Calculated properties

* Pt13Ag3 (space group Amm2), Au substituting for Ag (next to 1 Ag and 11 Pt), 1 in 6: AM05 N(E) within ~0.4 eV of EF 1.272 states/eV per atom
* NbIr8 (space group No. 139), neutral antisite niobium on the iridium sublattice (Nb_{Ir}) (next to 11 Ir and 1 Nb), 27-atom simulation cell: PBEsol N(E) within ~0.4 eV of EF 0.890 states/eV per atom
* Hf2TaIr (space group No. 123), nickel replacing iridium (Ni_{Ir}), sublattice concentration 1/8: HISS N(E) within ~0.4 eV of EF 0.597 states/eV per atom
* PdCuTe4 (space group No. 10), neutral missing palladium atom (v_{Pd}), 24-atom simulation cell: r2SCAN (remark: doubtful: the cells may differ in a second way, such as a distortion that only some of them made, so their differences needn't come from the stated change) N(E) within ~0.4 eV of EF 0.473 states/eV per atom
* La4Si2Sb (space group No. 122): PBEsol N(E) within ~0.4 eV of EF 0.702 states/eV per atom
* Sr2Ti2O5 (space group No. 123), neutral missing titanium atom (v_{Ti}), 36-atom simulation cell: HSE06 N(E) within ~0.4 eV of EF 0.216 states/eV per atom
* TiPtCuAl (space group F-43m), neutral Ti-on-Pt antisite, 32-atom cell: rev-vdW-DF2 N(E) within ~0.4 eV of EF 0.655 states/eV per atom
* Ba3Ga2Si2 (space group C2/m): r2SCAN N(E) within ~0.4 eV of EF 0.403 states/eV per atom